Computed values

Calculations on TiTa2ZnC2 (space group P63/mmc) with r²SCAN yield a bulk modulus B of 198 GPa.